First-principles data

| Compound | Space group | System | Method | Remark | Electron affinity [eV] | expt. |
|---|---|---|---|---|---|---|
| (10-10)-oriented MgO surface | P6₃mc, #186 | 11.3 Å thick film | HSE06 | - | 2.57 | MgO (Fm-3m): electron affinity = 1 eV |
| La2PtAs2 | P63/mmc | (10-10) surface, 3.8 Å film | HSE06 | - | 2.47 | - |
| (100)-oriented ordered Cd₀.₅Hg₀.₅S surface | P-4m2, #115 | 6.2 Å thick film | HSE06 | - | 4.13 | - |
| Ca2MnBr6 | - | Te substituting for Br (next to 2 Ca and 1 Mn) in a sheet, 1 in 18 | r²SCAN | doubtful | 5.68 | - |